Computed values

| Compound | Case | Method | Largest ∠C–Rh–C [°] |
|---|---|---|---|
| gaseous RhBr(CO)3⁻ | doublet, anion of: bromotricarbonylrhodium | ωB97X-D3(BJ) | 144 |